First-principles data

Q: What does DFT-r2SCAN give for ThNiSn (F-43m)?
A: The modulus of elasticity in shear is 53 GPa and the Young's modulus is 136 GPa.

Q: What does DFT-r2SCAN give for Ni$_{12}$Zn$_3$Si (Im$\bar{3}$m)?
A: The modulus of elasticity in shear is 85 GPa and the Young's modulus is 224 GPa.

Task: estimate the DFT-r2SCAN result for Y3NiSi3 (C2/m).
Answer: modulus of elasticity in shear 65 GPa and Young's modulus 160 GPa

Q: What does DFT-r2SCAN give for Pt4GaAlGe2 (Pm)?
A: The modulus of elasticity in shear is 59 GPa and the Young's modulus is 157 GPa.

Task: estimate the DFT-r2SCAN result for AlIr$_2$O$_6$ (P2$_1$/c).
Answer: modulus of elasticity in shear 120 GPa and Young's modulus 312 GPa

Task: estimate the DFT-r2SCAN result for Co3NiBe4 (Im-3m).
Answer: modulus of elasticity in shear 142 GPa and Young's modulus 348 GPa

Task: estimate the DFT-r2SCAN result for LaY$_2$Al$_5$O$_{12}$ (I4$_1$/acd).
Answer: modulus of elasticity in shear 106 GPa and Young's modulus 265 GPa

Task: estimate the DFT-r2SCAN result for ScIn(PO$_4$)$_2$ (I$\bar{4}$m2).
Answer: modulus of elasticity in shear 77 GPa and Young's modulus 200 GPa

Q: What does DFT-r2SCAN give for GaRh$_3$O$_6$ (R3)?
A: The modulus of elasticity in shear is 104 GPa and the Young's modulus is 273 GPa.

Q: What does DFT-r2SCAN give for Rb3Y18Sn4Se17 (C2/m)?
A: The modulus of elasticity in shear is 35 GPa and the Young's modulus is 88 GPa.

Q: What does DFT-r2SCAN give for β′-Ni$_2$TiAl?
A: The modulus of elasticity in shear is 71 GPa and the Young's modulus is 189 GPa.
Experiment gives Ni2TiAl (phase not stated) a Young's modulus of 262.3 GPa (reaction phase in brazed joint, nanoindentation).

Task: estimate the DFT-r2SCAN result for RbZn$_3$GaS$_5$ (C2/c).
Answer: modulus of elasticity in shear 24 GPa and Young's modulus 61 GPa